Computed values

Compound; System; Method; Remark; Result
reaction of HCl with GaCl2(SbH2)(H2O) in water to give GaCl3(H2O) and SbH3; purely implicit solvation in pure water, undissociated molecules at 1 M; ωB97M-V/C-PCM//B3LYP-D4; checked against only a few measurements; Gibbs energy of reaction at 25 °C -46.1 kJ/mol
reaction of Si(NH2)(OSiH3)3 with H2O in water to give Si(OH)(NH2)(OSiH3)2 and SiH3(OH); purely implicit solvation in pure water, undissociated molecules at 1 M; ωB97M-V/SMD//B3LYP-D4; checked against only a few measurements; "Gibbs energy of reaction at 25 °C 5.1 kJ/mol; electronic energy of reaction 19.2 kJ/mol"
the aqueous reaction HF + H12N4O2Si4 (SMILES O[Si]1(O)N[SiH2]N[SiH2]N[SiH2]N1) → SiF(OH)2(NHSiH2NHSiH2NHSiH2NH2); undissociated molecules at 1 mol/L in pure water, no explicit solvent; ωB97M-V/C-PCM//B3LYP-D4; checked against only a few measurements; Gibbs energy of reaction at 25 °C -56.4 kJ/mol
reaction of SiH(NH2)2(SiH3) with H2O in water to give SiH(OH)(NH2)2 and SiH4; purely implicit solvation in pure water, undissociated molecules at 1 M; ωB97M-V/SMD//B3LYP-D4; checked against only a few measurements; "Gibbs energy of reaction at 25 °C -126.0 kJ/mol; electronic energy of reaction -112.8 kJ/mol"
reaction of HBr with InCl2(AsH2)(H2O) in water to give AsH3 and InBrCl2(H2O); purely implicit solvation in pure water, undissociated molecules at 1 M; LC-ωPBE-D3(BJ)/SMD//B3LYP-D4; checked against only a few measurements; Gibbs energy of reaction at 25 °C -48.9 kJ/mol
the aqueous reaction H3PO4 + SiH(SiH3)3 → P(O)(OH)2(OSiH(SiH3)2) + SiH4; undissociated molecules at 1 mol/L in pure water, no explicit solvent; ωB97M-V/C-PCM//B3LYP-D4; checked against only a few measurements; Gibbs energy of reaction at 25 °C -60.2 kJ/mol
the aqueous reaction Si(NH2)3(NHSi(OH)3) + H3PO4 → Si(NH2)3(OP(O)(OH)2) + Si(OH)3(NH2); undissociated molecules at 1 mol/L in pure water, no explicit solvent; ωB97M-V/C-PCM//B3LYP-D4; checked against only a few measurements; Gibbs energy of reaction at 25 °C -65.2 kJ/mol
reaction of HF with Si(NH2)(NHSiH3)3 in water to give SiF(NHSiH3)3 and NH3; purely implicit solvation in pure water, undissociated molecules at 1 M; ωB97M-V/C-PCM//B3LYP-D4; checked against only a few measurements; Gibbs energy of reaction at 25 °C -92.6 kJ/mol
the aqueous reaction HCl + Si(OH)3(OSiF(OH)2) → SiFCl(OH)2 + Si(OH)4; undissociated molecules at 1 mol/L in pure water, no explicit solvent; ωB97M-V/C-PCM//B3LYP-D4; checked against only a few measurements; Gibbs energy of reaction at 25 °C 25.6 kJ/mol
the aqueous reaction H2O2 + Ge(OH)3(GeH3) → H2O + Ge(OH)3(OGeH3); undissociated molecules at 1 mol/L in pure water, no explicit solvent; ωB97M-V/SMD//B3LYP-D4; checked against only a few measurements; "Gibbs energy of reaction at 25 °C -364.1 kJ/mol; electronic energy of reaction -378.6 kJ/mol"
the aqueous reaction CH3C(O)OOH + SiHF(SiH3)2 → CH3COOH + SiF(OH)(SiH3)2; undissociated molecules at 1 mol/L in pure water, no explicit solvent; ωB97M-V/SMD//B3LYP-D4; checked against only a few measurements; "Gibbs energy of reaction at 25 °C -436.0 kJ/mol; electronic energy of reaction -445.2 kJ/mol"
aqueous reaction Si(NH2)3(NHSi(NH2)3) + H3PO4 → Si(NH2)4 + Si(NH2)3(OP(O)(OH)2); purely implicit solvation in pure water, undissociated molecules at 1 M; ωB97M-V/SMD//B3LYP-D4; checked against only a few measurements; "Gibbs energy of reaction at 25 °C -78.3 kJ/mol; electronic energy of reaction -87.5 kJ/mol"
reaction of HF with Si(OH)3(CH2Cl) in water to give CH3Cl and SiF(OH)3; purely implicit solvation in pure water, undissociated molecules at 1 M; r²SCAN-D4/SMD//B3LYP-D4; "checked against only a few measurements; the continuum hydrates HF too weakly"; Gibbs energy of reaction at 25 °C -151.9 kJ/mol
reaction of H2O2 with Si(OH)2(GeH3)2 in water to give H2O and Si(OH)2(GeH3)(OGeH3); purely implicit solvation in pure water, undissociated molecules at 1 M; LC-ωPBE-D3(BJ)/SMD//B3LYP-D4; checked against only a few measurements; Gibbs energy of reaction at 25 °C -463.4 kJ/mol
the aqueous reaction CH3C(O)OOH + SiH3(GeH3) → CH3COOH + SiH3(OGeH3); undissociated molecules at 1 mol/L in pure water, no explicit solvent; ωB97M-V/SMD//B3LYP-D4; checked against only a few measurements; "Gibbs energy of reaction at 25 °C -430.6 kJ/mol; electronic energy of reaction -435.8 kJ/mol"
the aqueous reaction Si(CH3)3(OCH2CH3) + H2O → CH3CH2OH + Si(OH)(CH3)3; undissociated molecules at 1 mol/L in pure water, no explicit solvent; ωB97M-V/C-PCM//B3LYP-D4; checked against only a few measurements; Gibbs energy of reaction at 25 °C -9.4 kJ/mol